Simulation summary

Al2Tl2SSe3 (P3m1) (-3% biaxial strain in the (0001) plane) was studied in r²SCAN, where its strain normal to the (0001) plane equals 1.669 %.
Mg2SeTe (R3m) (-2.4% biaxial strain in the (0001) plane) was studied in r²SCAN, where its strain normal to the (0001) plane equals 1.818 %.
Ga$_2$In$_2$STe$_3$ (P3m1, No. 156) ((0001) biaxial strain, ε = +1.5%) was studied in r2SCAN+D3(BJ), where its strain normal to the (0001) plane equals -0.985 %.
Within r²SCAN, InSc$_3$Cd$_2$O$_8$ (R-3m, No. 166) ((0001) biaxial strain, ε = -1.2%) is found to have a strain normal to the (0001) plane of 0.986 %.